Within harmonic transition-state theory on optB88-vdW//rev-vdW-DF2, the surface reaction SiH₃Cl(ad) → SiH₂Cl(ad) + H(ad) on the Si termination of C54-TiSi₂(111) in the presence of 17.6 preadsorbed Ti atoms per nm² (1.36 nm² cell) (remark: the same calculation in rev-vdW-DF2 missed its lab check on clean surfaces' barriers; the program warned about an electronic state; an adsorbed state may be short-lived; the path may rise further; only an estimate, as no saddle converged; may be too fast, as any rise to the separated fragments isn't counted; a reactant or product has no intact minimum; further bonds break past the saddle) is found to have a log10 of the backward rate constant in s⁻¹ (300 °C, per site at unit coverages) of -12.6.
bond cleavage in adsorbed SiCl₃OC(CH₃)(CHC(CH₃)(O)) yielding the adsorbates SiCl₂OC(CH₃)(CHC(CH₃)(O)) and Cl on the Si-terminated (011) facet of the MnP-type phase of RhSi (cell edges b < a < c) was studied in harmonic transition-state theory on RPBE//rev-vdW-DF2, where its log10 of the backward rate constant in s⁻¹ (300 °C, per site at unit coverages) equals -5.5 and its log10 of the reaction probability per collision from the gas (300 °C) equals -13.1.
Within harmonic transition-state theory on rev-vdW-DF2, the elementary step Al(CH₃)₂BrCl* + * → Al(CH₃)₂Br* + Cl* on Al₃Ti(110) with Al termination (remark: this method missed its lab check on barriers; an adsorbate has partly split; the path may rise further; only an estimate, as no saddle converged; further bonds break past the saddle) is found to have a log10 of the backward rate constant in s⁻¹ (300 °C, per site at unit coverages) of 8.0.
Within harmonic transition-state theory on optB88-vdW//rev-vdW-DF2, BO* dissociation to B* and O* on the Al/Sc-terminated Al₃Sc(111) surface (remark: the same calculation in rev-vdW-DF2 missed its lab check on barriers; the surface itself rearranges; an adsorbed atom has sunk below the surface; the saddle has no imaginary mode on a rigid slab) is found to have a log10 of the backward rate constant in s⁻¹ (300 °C, per site at unit coverages) of 0.8.
the step in which adsorbed WOCl₄ and adsorbed SiI₃ react to give adsorbed WOCl₃ and adsorbed SiClI₃ on Si-terminated tetragonal WSi₂(112) was studied in harmonic transition-state theory on r²SCAN+rVV10//rev-vdW-DF2 (remark: the same calculation in rev-vdW-DF2 missed its lab check on barriers; the surface itself rearranges; an adsorbate has partly split; close to its periodic image, so may depend on the cell's size; the barrier may be far too high, as the path may not begin at the reactant's lowest pose; only an estimate, as no saddle converged; further bonds break past the saddle), where its log10 of the backward rate constant in s⁻¹ (300 °C, per site at unit coverages) equals 5.5.
Within harmonic transition-state theory on optB88-vdW//rev-vdW-DF2, the step Cu(CH₃NC(CH₃)NCH₂)* → Cu* + CH₃NC(CH₃)NCH₂* on the Al-terminated θ-CuAl₂(001) surface (remark: the same calculation in rev-vdW-DF2 missed its lab check on barriers; the surface itself rearranges; no saddle, as the path falls straight to the products) is found to have a log10 of the backward rate constant in s⁻¹ (300 °C, per site at unit coverages) of 8.4.
the elementary step Ta(CH₃)₃Cl₂* + * → Ta(CH₂)(CH₃)₂Cl₂* + H* on TaSi₂(101̄2) with Si termination was studied in harmonic transition-state theory on RPBE//rev-vdW-DF2 (remark: the barrier may be too low, as DFT didn't follow the whole path), where its log10 of the backward rate constant in s⁻¹ (300 °C, per site at unit coverages) equals 0.3 and its log10 of the reaction probability per collision from the gas (300 °C) equals -20.6.
the reaction Co(Me-amd)* → Co(CH3NC(CH3)NCH2)* + H* on Al/Co-terminated CoAl(110) (Me-amd: N,N'-dimethylacetamidinate) was studied in harmonic transition-state theory on optB88-vdW//rev-vdW-DF2 (remark: the same calculation in rev-vdW-DF2 missed its lab check on barriers; the program warned about an electronic state), where its log10 of the backward rate constant in s⁻¹ (300 °C, per site at unit coverages) equals 3.9.
Within harmonic transition-state theory on optB88-vdW//rev-vdW-DF2, the reaction cyclo[BBB]* → BBB* on Rh(211) (remark: the same calculation in rev-vdW-DF2 missed its lab check on barriers; the surface itself rearranges; the saddle has no imaginary mode on a rigid slab; the barrier may be too low, as DFT didn't follow the whole path) is found to have a log10 of the backward rate constant in s⁻¹ (300 °C) of 5.2.
Within harmonic transition-state theory on rev-vdW-DF2, decomposition of adsorbed Mo(CO)(NO) to adsorbed Mo(NO) and adsorbed CO on the Mo(110) surface (remark: this method missed its lab check on barriers; a ligand is bound by another atom than usual) is found to have a log10 of the backward rate constant in s⁻¹ (300 °C, per site at unit coverages) of 7.2.
Within harmonic transition-state theory on optB88-vdW//rev-vdW-DF2, SiH₂Br₂(ads) → SiHBr₂(ads) + H(ads) on hexagonal MoSi₂(101̄1) (Si termination) (remark: the same calculation in rev-vdW-DF2 missed its lab check on barriers; the surface itself rearranges; the saddle is mainly another motion than the bond's breaking; further bonds break past the saddle) is found to have a log10 of the backward rate constant in s⁻¹ (300 °C, per site at unit coverages) of 4.0.
the decomposition of adsorbed Mo(NH₃)F₄ to adsorbed MoF₄ and NH₃ over the Mo/N-terminated (001) surface of β-Mo₂N was studied in harmonic transition-state theory on r²SCAN+rVV10//rev-vdW-DF2 (remark: the same calculation in rev-vdW-DF2 missed its lab check on barriers; may include the slab's own magnetism; the program warned about an electronic state; the barrier may be too low, as DFT didn't follow the whole path), where its log10 of the backward rate constant in s⁻¹ (300 °C, per site at unit coverages) equals 2.7.
the dissociation of adsorbed BC into adsorbed B and C on the Si-terminated (111) surface of NiSi₂ was studied in harmonic transition-state theory on optB88-vdW//rev-vdW-DF2 (remark: the same calculation in rev-vdW-DF2 missed its lab check on barriers; a lower minimum than the products' lies just after the saddle), where its log10 of the backward rate constant in s⁻¹ (300 °C, per site at unit coverages) equals 7.1.
Within harmonic transition-state theory on optB88-vdW//rev-vdW-DF2, adsorbed MoOCl₄ + adsorbed Si → adsorbed MoOCl₃ + adsorbed SiCl on Si-terminated Mo₅Si₃(110) (remark: the same calculation in rev-vdW-DF2 missed its lab check on barriers; a bond is so stretched that an adsorbate may be little more than its pieces) is found to have a log10 of the backward rate constant in s⁻¹ (300 °C, per site at unit coverages) of -4.9.
the reaction of adsorbed Nb(CH₃O) with adsorbed H to give adsorbed Nb and adsorbed CH₃OH on the Si-terminated (101̄2) surface of NbSi₂ was studied in harmonic transition-state theory on optB88-vdW//rev-vdW-DF2 (remark: the same calculation in rev-vdW-DF2 missed its lab check on barriers; the surface itself rearranges; a much lower path may exist), where its log10 of the backward rate constant in s⁻¹ (300 °C, per site at unit coverages) equals 8.9.
the reaction Ru(dmbd)(CO)3* → Ru(CO)3* + dmbd* on Ru(0001) (dmbd: 2,3-dimethylbutadiene) was studied in harmonic transition-state theory on r²SCAN+rVV10//rev-vdW-DF2 (remark: the same calculation in rev-vdW-DF2 missed its lab check on barriers; the path may rise further; only an estimate, as no saddle converged), where its log10 of the backward rate constant in s⁻¹ (300 °C, per site at unit coverages) equals -4.5 and its log10 of the reaction probability per collision from the gas (300 °C) equals 0.0.
Within harmonic transition-state theory on rev-vdW-DF2, the dissociation of adsorbed SiI₂ into adsorbed SiI and I on the Ni/Si-terminated NiSi(111) surface (remark: this method missed its lab check on barriers; the saddle has no imaginary mode on a rigid slab; the surface itself rearranges; the barrier may be too low, as DFT didn't follow the whole path) is found to have a log10 of the backward rate constant in s⁻¹ (300 °C, per site at unit coverages) of 4.7 and a log10 of the reaction probability per collision from the gas (300 °C) of 0.0.
the reaction Ni(tmeda)Cl* + Al(CH3)3Cl* → Ni(tmeda)(CH3)Cl* + Al(CH3)2Cl* on Al/Ni-terminated NiAl(110) (tmeda: tetramethylethylenediamine) was studied in harmonic transition-state theory on rev-vdW-DF2 (remark: this method missed its lab check on barriers; a bond is so stretched that an adsorbate may be little more than its pieces; the barrier may be far too high, as the path may not begin at the reactant's lowest pose; only an estimate, as no saddle converged; further bonds break past the saddle), where its log10 of the backward rate constant in s⁻¹ (300 °C, per site at unit coverages) equals -7.7.
Within harmonic transition-state theory on r²SCAN+rVV10//rev-vdW-DF2, the elementary step Al(CH₃)₃Cl* + RhCl₂* → Al(CH₃)₂Cl* + Rh(CH₃)Cl₂* on Al/Rh-terminated RhAl(110) (remark: the same calculation in rev-vdW-DF2 missed its lab check on barriers; the saddle is only one stage's, and another may be higher; DFT didn't follow the whole path) is found to have a log10 of the backward rate constant in s⁻¹ (300 °C, per site at unit coverages) of 3.6.
Within harmonic transition-state theory on rev-vdW-DF2, the surface reaction Co(CO)₃(NO)* + O* ⟶ Co(CO)₂(NO)* + CO₂* on the Co(0001) slab (remark: this method missed its lab check on barriers; only an estimate, as no saddle converged) is found to have a log10 of the backward rate constant in s⁻¹ (300 °C, per site at unit coverages) of 6.0.
the reaction SiH3SiH2SiH2* → SiH3SiH2* + SiH2* on Co/Si-terminated CoSi(100) was studied in harmonic transition-state theory on optB88-vdW//rev-vdW-DF2 (remark: the same calculation in rev-vdW-DF2 missed its lab check on barriers; only an estimate, as no saddle converged), where its log10 of the backward rate constant in s⁻¹ (300 °C, per site at unit coverages) equals 8.8.
Within harmonic transition-state theory on rev-vdW-DF2, the reaction SiI3CH2CHCH2* → CH2CHCH2* + SiI3* on Si-terminated PtSi(011) (axes b < a < c) (remark: this method missed its lab check on barriers; a pose with a barely broken bond is lower; a much lower path may exist; only an estimate, as no saddle converged) is found to have a log10 of the backward rate constant in s⁻¹ (300 °C, per site at unit coverages) of -3.3.
Within harmonic transition-state theory on rev-vdW-DF2, the reaction SiCl2I* → SiClI* + Cl* on Ni-terminated δ-Ni2Si(100) (axes b < a < c) (remark: this method missed its lab check on barriers; an adsorbate has partly split) is found to have a log10 of the backward rate constant in s⁻¹ (300 °C, per site at unit coverages) of 7.5.
Within harmonic transition-state theory on optB88-vdW//rev-vdW-DF2, the reaction SiH3OC(CH3)(CHC(CH3)(O))* → acac* + SiH3* on Si-terminated CoSi2(111) (acac: acetylacetonate) (remark: the same calculation in rev-vdW-DF2 missed its lab check on barriers) is found to have a log10 of the backward rate constant in s⁻¹ (300 °C, per site at unit coverages) of 2.2 and a log10 of the reaction probability per collision from the gas (300 °C) of -0.6.